Simulation summary

r²SCAN gives Ti4ZnC2As in P-6m2 an average volume of titanium atoms by Bader partitioning of 9.6 Å3, an average volume of zinc atoms by Bader partitioning of 22.3 Å3, an average volume of carbon atoms by Bader partitioning of 13.4 Å3 and an average volume of arsenic atoms by Bader partitioning of 20.7 Å3.
r²SCAN gives MgPd3Au2 in Cmmm a ρλ along the worst axis of 16.2 ×10⁻¹⁶ Ω m².